Formula  Symmetry  Functional  Result  experimental value
lithium orthotantalate (Li3TaO4)  P2/c  r2SCAN meta-GGA  linear pressure coefficient of Eg -8.3 meV/GPa; calculated V(dE_g/dV) 0.84 eV; calculated V(∂Eg^dir/∂V) 0.77 eV; bulk modulus 101 GPa  -
CaAu3Zn2  Cmcm  r2SCAN meta-GGA  CIELAB lightness L* 87; CIE a* -3; colour coordinate b* 6; CIELAB chroma C* 6  -
CoSc2IO8  Cmmm  r2SCAN meta-GGA  average QTAIM charge of Co 1.72 e; average QTAIM charge of Sc 2.14 e; average QTAIM charge of I 3.71 e; average QTAIM charge of O -1.21 e  -
C18H16O6  P-1  r2SCAN+rVV10 shifted to the HSE06 gap  calculated energy difference ΔE (absorption onset minus band gap) 0.84 eV; optical absorption edge at 10 μm⁻¹ (direct transitions only) 3.02 eV; linear absorption coefficient (direct transitions, 589 nm) 0.00 per μm; theoretical maximum power conversion efficiency of a 0.5 μm thick solar cell from direct absorption 5.5 %  -
AgCuAlF6  P-31c  r2SCAN meta-GGA  electron effective mass in the ab plane 17 m_0  -
KIn5S8  C2/m  r2SCAN meta-GGA  main component Vzz of the EFG tensor at K -1.25 ×10²¹ V/m²; EFG asymmetry parameter η at the K site 0.22; magnitude of the K quadrupole coupling constant 1.83 MHz; highest-frequency K NQR line 0.922 MHz  -
ZrS  I41md  HSE06 hybrid DFT  calculated minimum direct band gap 0.45 eV; calculated E_gap with SO coupling 0.29 eV; calculated Eg^dir (with SOC) 0.38 eV  ZrS (NaCl type, Fm-3m): band gap = 0 eV (a metal, no gap)
TlCu2F4  C2/c  r2SCAN+U  main component Vzz of the EFG tensor at Tl 4.97 ×10²¹ V/m²; EFG asymmetry parameter η at the Tl site 0.37  -